DFT results

SCAN0 predicts that Ac2SiI2 (P-3m1) (on the lattice of Ac2SiBr2) has a calculated minimum direct energy gap of 1.503 eV.

SevenNet-l3i5 (machine-learned potential) gives CaVIrGe2 (I-4m2) a Hill-averaged shear modulus GH of 32.55 GPa, a Hill-averaged Young's modulus of 86.92 GPa, a c11 of 120.0 GPa, a c12 of 68.89 GPa, a c13 of 70.16 GPa and a c33 of 134.3 GPa.

hybrid DFT (HSE06) predicts that SrRuTeO6 (P312) (-0.75% biaxial strain in the (0001) plane) has an a of 5.180 Å, a lattice parameter c of 5.420 Å, a D_calc of 5.436 g/cm³, an avg. NN distance rNN of 2.000 Å, a minimum distance from O to its nearest neighbors of 1.924 Å and a longest O–X distance (X = first-shell neighbor) of 1.979 Å.

DFT-PBEsol predicts that TaMoPt8 (Cmmm) (remark: doubtful: the average over energy may be far from the value at the Fermi level itself, and can even change the other way) has an electronic density of states near the Fermi level (within about 0.2 eV) of 1.082 states/eV per atom.

DFT (LDA) predicts that Ag4Pb (R-3m) has a cell volume per atom of 18.7 Å^3/atom.

DFT-PBEsol predicts that Cr5Ir (P4/mmm) has an electronic density of states near the Fermi level (within about 0.2 eV) of 1.038 states/eV per atom, a spin polarization near the Fermi level of 1.93 % and a maximum local spin moment of 0.143 μB.

DFT (LDA) predicts that Sr3CoPtO6 (R-3c) has a maximum local spin moment of 2.482 μB.

DFT (LDA) predicts that NiAu2Sn4 (R-3m) (keeping the PdAu2Sn4 lattice) has an electronic density of states near the Fermi level (within about 0.2 eV) of 0.484 states/eV per atom.